Suzuki-type Li6MgBr8 (Fm-3m), metal: Li by r2SCAN+rVV10 → lower limit of the electrochemical stability window vs. Li 0.90 V, Li capacity of the first reduction step 76 mAh/g, anodic limit vs. Li 3.47 V, gravimetric capacity from lithium released in the initial oxidation step 152 mAh/g
nickelskutterudite (NiAs3) by r2SCAN+rVV10 → shear modulus μ 59 GPa, E 149 GPa